Calculated properties

scandium molybdate (P-421m) was studied in r2SCAN, where its mass density equals 3.70 g/cc, its formation energy ΔE_cp relative to the most competing phases equals 53 meV/atom and its cohesive energy equals 6.09 eV/atom. Mn4N8Zn3 (P3m1) was studied in r2SCAN, where its mass density equals 5.63 g/cc, its cohesive energy equals 3.85 eV/atom and its Fermi-level density of states equals 0.169 per eV per atom. Within PBEsol, B4Ga2Ti3 (P-6m2) is found to have a mass density of 5.29 g/cc, a formation energy ΔE_cp relative to the most competing phases of 79 meV/atom and a Fermi-level density of states of 0.42 per eV per atom. Within r2SCAN, Cd2NbO7Sb (P4122) is found to have a mass density of 6.59 g/cc, a formation energy ΔE_cp relative to the most competing phases of 0 meV/atom and a cohesive energy of 4.75 eV/atom. Cl2Nd3Zn2 (I4/mmm) was studied in r2SCAN+rVV10, where its mass density equals 6.41 g/cc, its formation energy ΔE_cp relative to the most competing phases equals 88 meV/atom and its Fermi-level density of states equals 0.50 per eV per atom. Ga2MoZn (I4/mmm) was studied in r2SCAN, where its mass density equals 8.57 g/cc, its formation energy ΔE_cp relative to the most competing phases equals 2 meV/atom, its cohesive energy equals 3.35 eV/atom and its Fermi-level density of states equals 0.09 per eV per atom. Within r2SCAN, As3Ba2Cu4P2Ru2 (I4/mmm) is found to have a mass density of 6.76 g/cc, a cohesive energy of 4.31 eV/atom and a Fermi-level density of states of 0.516 per eV per atom. BaNiO3 (R-3m) was studied in r2SCAN+U, where its mass density equals 6.28 g/cc and its formation energy ΔE_cp relative to the most competing phases equals 49 meV/atom.